First-principles data

We ran WC on TaTeSe3 (Ama2, orthorhombic) and found that its theoretical VBM–CBM gap is 0.00 eV.